| Formula | Space group | expt. | Method | Result |
|---|---|---|---|---|
| antifluorite Be2C | - | density = 2.42 g/cm³, cohesive energy = 5.12 eV per atom (cubic, atomization energy from thermochemical data at 298 K) | r2SCAN+rVV10 | theoretical density 2.48 g/cm³; E_compound − E_competing phases -297 meV/atom; energy of cohesion 5.46 eV atom⁻¹ |
| CdAl4O7 (110) surface | C2/c | - | r²SCAN | surface energy σ 1.57 J/m² |